First-principles data

DFT-PBEsol run on monoclinic BiNbO4 (C2/c, monoclinic) finished: lowest optical phonon at the zone centre (negative if imaginary) = 76.17 cm⁻¹